* surface step [Al(C2H5)2(acac)]_ads → [Al(C2H5)2]_ads + [acac]_ads on the Al/Ir-terminated (110) facet of IrAl, acac: acetylacetonate: harmonic transition-state theory on r2SCAN+rVV10//rev-vdW-DF2 (remark: the same calculation in rev-vdW-DF2 missed its lab check on barriers; a bond is so stretched that an adsorbate may be little more than its pieces; the barrier may be far too high, as the path may not begin at the reactant's lowest pose) log10 of the forward rate constant in s⁻¹ (200 °C) 3.9, log10 of the forward rate constant in s⁻¹ (300 °C) 5.8, log10 of the forward rate constant in s⁻¹ (400 °C) 7.2